Calculated properties

the reaction Ir(acac)3(g) + 9/2 N2H4(g) → Ir(s) + 9 HCN(g) + 6 CO(g) + 15 H2(g), acac: acetylacetonate / RPBE//rev-vdW-DF2 (remark: this method missed its lab check, putting depositions too far uphill) / ΔE_elec of reaction: 15.84 eV / Gibbs free energy change at 200 °C for gaseous reactants and products each at 1 bar: -5.12 eV / Gibbs free energy change at 300 °C for gaseous reactants and products each at 1 bar: -8.59 eV / Gibbs free energy change at 400 °C for gaseous reactants and products each at 1 bar: -12.09 eV
gas-phase dissociative electron attachment e⁻ + Al(iPr)Cl2 → Al(iPr)Cl⁻ + Cl / r2SCAN-D4//ωB97X-D3(BJ) (remark: not checked against measurements) / thermodynamic threshold energy at 0 K: 3.61 eV
Ni(111) with adsorbed Ni(CO)₄ / detailed balance with unit sticking on optB88-vdW//rev-vdW-DF2 (remark: the same calculation in rev-vdW-DF2 missed its lab check on binding energies; some starts fell apart, so it may be short-lived) / log10(k_d/s⁻¹) for desorption at 200 °C: -11.1 / log10(k_d/s⁻¹) for desorption at 300 °C: -6.2 / log10(k_d/s⁻¹) for desorption at 400 °C: -2.8
amorphous Ga₂O₃ (a-Ga₂O₃), Ga atom (bonded to 4 O; 3.98 Å from the defect) at an O vacancy (charge +2; the missing O was bonded to 3 Ga; nearest metals Ga at 2.0 Å, Ga at 2.1 Å, Ga at 2.7 Å, Ga at 3.0 Å and Ga at 3.0 Å) / LAK on r2SCAN geometries (remark: such values missed their lab check; a learned potential made the glass) / C_Q(⁷¹Ga): -7.8 MHz
amorphous InGaZnO4 of low density (5.53 g/cm³), In atom (with a share of the trapped electrons; neighbours O at 2.12, 2.20 and 2.20 Å; nearest metal In at 2.88 Å; 5.23 Å from the defect) at interstitial H (charge -1; as a hydroxyl; nearest metals In at 2.5 Å, Ga at 2.5 Å, Ga at 2.6 Å, Zn at 2.6 Å and In at 3.1 Å) / LAK ΔSCF on r2SCAN geometries (remark: not checked against measurements; a learned potential made the glass; metals trap two of the electrons, and in HSE06 such forms are almost never as stable as charge +1; includes a lasting rearrangement of the glass; without the cell's charged background, about 0.2 eV higher per unit of positive charge) / indium 3d core-level binding energy minus its mean value in the film without defects: -0.36 eV
amorphous Al2O3 with 7.2 OH per nm², reaction Mo(MeCp)(CO)2(NO) → Mo(MeCp)(CO)(NO)* + CO (Mo(MeCp)(CO)2(NO) = dicarbonyl(methylcyclopentadienyl)(nitrosyl)molybdenum) at a full inhibitor layer of bis(dimethylamino)dimethylsilane (bound by SiMe2(NMe2)2 + H* → SiC4H12N* + C2H7N; 1.8 per nm²), 1.11 nm² cell / r2SCAN+rVV10 (remark: an unconfirmed saddle; one patch of a glass that a learned potential made; the slab has a lower form) / Bader partial charge on the reacting O atom in the transition-state structure: -1.43 e / Bader partial charge on the reacting Mo atom in the transition-state structure: 1.71 e / Bader partial charge on the reacting C atom in the transition-state structure: 0.99 e
fcc platinum, F hopping between interstitial positions, path: the lowest for long-range travel / PBEsol (remark: this method missed its lab check) / lowest principal value of the migration dipole tensor, P_saddle − ⟨P_ground⟩ with the ground state averaged over its orientations (positive when it dilates the lattice): -5.2 eV / ΔP_2 (ΔP_1 ≤ ΔP_2 ≤ ΔP_3), principal values of the saddle-point elastic dipole minus the orientation-averaged ground-state dipole, positive = expansive: -0.4 eV / largest principal value of the saddle-point elastic dipole tensor relative to the orientationally averaged ground-state dipole tensor (positive for lattice expansion): 7.4 eV
PH₃ adsorbed on the Al/Co-terminated CoAl(110) surface / detailed balance with unit sticking on r2SCAN+rVV10//rev-vdW-DF2 (remark: the same calculation in rev-vdW-DF2 missed its lab check on binding energies; the slab's lower magnetic state isn't used) / log10(k_d/s⁻¹) for desorption at 200 °C: -3.9 / log10(k_d/s⁻¹) for desorption at 300 °C: -0.6 / log10(k_d/s⁻¹) for desorption at 400 °C: 1.8
amorphous In-Zn oxide (In:Zn = 1:5), O atom (bonded to 4 Zn; 2.95 Å from the defect) at interstitial H (charge +1; as a hydroxyl; nearest metals Zn at 2.3 Å, Zn at 2.4 Å, Zn at 2.4 Å, Zn at 2.5 Å and Zn at 2.9 Å) / r2SCAN (remark: such values missed their lab check; a learned potential made the glass; includes a lasting rearrangement of the glass) / ¹⁷O C_Q: 2.55 MHz / EFG tensor asymmetry: 0.79
surface reaction Ti(CH₃)Cl₃(ad) → TiCl₃(ad) + CH₃(ad) on Si-terminated TiSi₂(021) (C49 phase, axis order a < c < b) / optB88-vdW//rev-vdW-DF2 (remark: this method puts whole depositions too far uphill; the surface itself rearranges) / reaction energy with each species adsorbed separately: -1.88 eV
polar orthorhombic (Pca21) HfO2 with Ce on 12.5% of the cation sites, stress-free, one quasi-random Hf28Ce4O64 cell, uniform polarization reversal with the polar and spacer layers swapping roles / PBEsol (remark: not checked against measurements) / total energy change on polarization reversal with the dopant configuration frozen: 5.6 meV per formula unit / spontaneous polarisation along c, taken as half the switched charge: 48.7 μC/cm²
Cu2O(100) with 5.6 bridging OH per nm² (a model of copper's native oxide), reaction O-[C6H11]* + Hf(NMe2)4 → O-Hf(NMe2)3* + [C6H11]NMe2 (Hf(NMe2)4 = tetrakis(dimethylamido)hafnium) at a full inhibitor layer of 3-hexyne (bound by hexyne + H* → C6H11*; 2.8 per nm²), less one molecule per cell,, 1.43 nm² cell / optB88-vdW//r2SCAN+rVV10 (remark: not checked against measurements) / ΔE, separated reactants → adsorbed products: 0.52 eV
HfZrO4 (space group Pc), P migration by the interstitial mechanism, an ordered alloy, path: the lowest for long-range travel along one line, charge -1 / r2SCAN (remark: not checked against measurements) / migration barrier E_m: 0.60 eV
H₂O adsorption complex on clean Ru(0001), molecularly adsorbed at 0.99 per nm² / r2SCAN+rVV10 / surface deformation energy: 0.03 eV / E_def(adsorbate): 0.01 eV / interaction energy of adsorbate and substrate frozen in their adsorbed geometries: -0.78 eV / dispersion component of the adsorption energy from the nonlocal correlation functional: -0.16 eV / ΔZPE of adsorption: 0.07 eV / highest harmonic wavenumber of the adsorbate: 3750 cm^-1
silicon (Si) (space group Fd3̄m), periodically ordered alloy containing 1 Ge_Si per 16 Si lattice sites, neutral Si₁₅Ge supercell, space group F4̄3m, (111)[112̄] shear, all other stress components relaxed / r2SCAN / true shear stress τ at γ = 1.4%: 0.82 GPa / true shear stress τ at γ = 3.5%: 2.00 GPa / true shear stress τ at γ = 7%: 3.81 GPa / true shear stress τ at γ = 10.5%: 5.33 GPa / true shear stress τ at γ = 14%: 6.52 GPa / true shear stress τ at γ = 17.5%: 7.41 GPa
CH4 adsorbed on Si0.5Ge0.5(100)-(2×1), with one Cl on each dimer atom, coverage 0.82 per nm², intact / r2SCAN+rVV10 (remark: one random arrangement of the alloy) / Bader charge on the adsorbate (net, positive for electron loss): 0.00 e / vacuum-level change caused by the adsorbate: -0.01 eV
amorphous indium gallium zinc oxide (In:Ga:Zn = 3:1:1 in atomic ratio) with interstitial hydrogen / HISS (remark: a learned potential made the glass; leaves out levels buried in the valence band) / SD over sites of the filled KS level of H, q = -1: 0.20 eV
a-Si₃N₄ surface bearing 4.3 NH₂ groups and 4.3 NH groups per nm², HfCl4 adsorbed on a full inhibitor layer of 1,2,4-triazole (bound by triazole + NH2* → C2H2N3* + NH3; 3.4 per nm²), 10 Pa gas pressure, 1.16 nm² cell / transition-state theory on r2SCAN+rVV10 (remark: not checked against measurements; one patch of a glass that a learned potential made; the slab has a lower form; with estimated vibrations) / log10 of the equilibrium fractional coverage by the intact molecule at 250 °C, ignoring reactions: 0.0
interstitial molecular O₂ in amorphous indium zinc oxide (In:Zn = 5:1), adjacent to a void, where the charge 0 state is a triplet O₂ molecule with no metal bound to either O, Fermi energy at the conduction band edge, relative to gaseous O₂ / HSE06 (relaxed in HSE06) (remark: a learned potential made the glass; not checked against measurements, and a related check on crystals missed; without dispersion; one site in one model; includes a lasting rearrangement of the glass) / E_f (q = -1): 0.73 eV
amorphous gallium-zinc oxide (1:2 Ga:Zn), O atom (bonded to 1 Ga and 3 Zn; 2.58 Å from the defect) at an O vacancy holding one H (charge -1; as H on metal; the missing O was bonded to 4 Zn; nearest metals Zn at 1.6 Å, Zn at 1.8 Å, Zn at 1.9 Å, Zn at 2.1 Å and Zn at 2.9 Å) / r2SCAN (remark: such values missed their lab check; a learned potential made the glass; it may ionize in a larger cell; metals trap two of the electrons, and in HSE06 such forms are almost never as stable as charge +1) / ¹⁷O C_Q: -3.30 MHz / EFG tensor asymmetry: 0.56
non-crystalline In₂O₃, reaction In-O + HF → In-F + H-O of one molecule with one In-O bond, local geometry of one bond selected for a low transition state: length 2.08 Å, In–O–In angles involving it 118° and 119°, 5 O nearest neighbours at the attacked In, 3 In at the leaving O / r2SCAN+rVV10 (remark: this method missed its lab check on reaction energies; a learned potential made the glass; other bonds change too; the search is unsure in glasses with a metal; the molecule falls apart with no barrier; the attacked bond doesn't fully break; the energy may include a settling of the glass) / reaction energy relative to the gas-phase molecule and the pristine glass (negative = exothermic): -1.07 eV
clean Ag(111), ordered monolayer of the thiol C6H6S (R-SH → RS* + ½ H2, R = phenyl), Γ = 3.97 molecules nm⁻², 2/cell / rev-vdW-DF2 (remark: not checked against measurements) / bare-substrate work function: 4.79 eV
one tantalum atom on an unsupported 1H-WSe₂ monolayer with a pair of selenium vacancies stacked directly above one another in the two faces, at the saddle point for penetration through the sheet / r2SCAN+rVV10 / out-of-plane distance from the centre plane of the sheet: 0.00 Å / Bader charge of Ta: 1.31 e / atomic moment of tantalum by Hirshfeld analysis: 0.16 μ_B / total spin moment of the cell: 1 μ_B / shortest Ta-Se distance: 2.44 Å / shortest Ta-W distance: 2.54 Å
amorphous SiCN:H dielectric whose H atomic fraction is 39% (represented by Si₃₆N₂₂C₂₈H₅₄), reaction Si-CH3 + HCl → Si-Cl + CH4 of one molecule with one Si-CH3 bond, at one 1.87 Å bond picked for a low transition state and for a low product, with the attacked Si bonded to 2 N and 2 C, and the leaving C to 3 H and 1 Si at angles of 110°, 111° and 113° to the bond, with the molecule beside it, before it reacts / r2SCAN+rVV10 (remark: the glass is a bond-switching model) / Si···C separation of the attacked centre and the leaving atom: 1.89 Å / r(Si_attacked–Cl_molecule): 3.90 Å / distance of the transferred hydrogen atom from the molecule's chlorine atom: 1.29 Å / r(leaving C···transferred H): 2.03 Å
an O vacancy near the interface of orthorhombic Hf0.5Zr0.5O2(100) on amorphous SiO2, 1.8 Å into the amorphous SiO2 from interface 1, total charge 0, reaction: Si-Si + a free H atom → Si• + H-Si, or a bridge of H / RPBE (remark: one path at one site in one model; an end point may not be fully relaxed; may include a change elsewhere in the stack; the path dips below its end; not checked against measurements) / E_FS − E_IS: -0.10 eV
wurtzite AlN with Mg on 25% of the cation sites and Sn on 25% of the cation sites, stress-free, one quasi-random Al24Mg12Sn12N48 cell, single domain / r2SCAN (remark: not checked against measurements) / C11: 295 GPa / C12: 114 GPa / C13: 93 GPa / C33: 277 GPa / C44: 86 GPa
gas-phase DI channel e⁻ + GeH₂Cl₂ → 2e⁻ + GeH₂Cl⁺ + Cl / ωB97M-V//ωB97X-D3(BJ) (remark: not checked against measurements) / thermodynamic threshold energy at 0 K: 12.01 eV
B27-titanium monoboride, crystal structure from r²SCAN, cell edges b, c, a in order of increasing length / r2SCAN / ρ₀λ product along a (constant mean free path approximation): 18.2 ×10⁻¹⁶ Ω m² / b-axis ρ₀λ figure of merit in the constant-mean-free-path approximation: 6.01 ×10⁻¹⁶ Ω m² / (ρ₀λ)_c, constant mean free path: 15.6 ×10⁻¹⁶ Ω m² / resistivity scaling figure of merit ρλ (constant-λ approximation, from orientation-averaged σ): 10.5 ×10⁻¹⁶ Ω m²
amorphous indium gallium zinc oxide with an atomic ratio of In:Ga:Zn = 3:1:2, H atom (neighbours Zn at 1.65 Å (which has 3 O), Zn at 1.72 Å (4 O); nearest O at 2.67 and 2.70 Å) at interstitial H (charge -1; as H on metal; nearest metals Zn at 1.7 Å, Zn at 1.7 Å, In at 3.0 Å, In at 3.2 Å and Ga at 3.3 Å) / HSE06 on r2SCAN geometries (remark: such values missed their lab check, which had only other elements; a learned potential made the glass; the structure isn't a minimum in HSE06; usually not the lowest form at this charge; includes a lasting rearrangement of the glass) / ²H C_Q: 0.072 MHz / EFG tensor asymmetry: 0.27
PF₃ adsorbed on Mo(110), surface cell area 1.12 nm² / rev-vdW-DF2 (remark: at best metastable in rev-vdW-DF2; a forced packing, past saturation) / Φ at 7.1 adsorbates per nm²: 5.63 eV / average Bader charge per adsorbate at a coverage of 7.1 nm⁻²: -0.32 e
gas-phase reaction [B(OH)3]2 → 2 B(OH)3 / PBE0-D3(BJ) (remark: not checked against measurements; the dimer is a loose pair) / enthalpy of dissociation at 298 K: 42.3 kJ mol⁻¹ / entropy of reaction at 298 K and 1 bar: 144 J/(mol K)
gaseous GaCl, name: gallium monochloride / ωB97X-D3(BJ) / zero-point energy: 0.023 eV / harmonic wave number ν̃_harm: 375 cm^-1